DFT results

With r2SCAN, we obtain for Zn8SeTe7 in Pmm2 (+2.4% shear strain between [100] and [001]) a ⟨d<sub>NN</sub>⟩ of 2.595 Å, a shortest Zn–X distance (X in the first shell) of 2.493 Å and a first-shell Zn bond distance (max.) of 2.661 Å.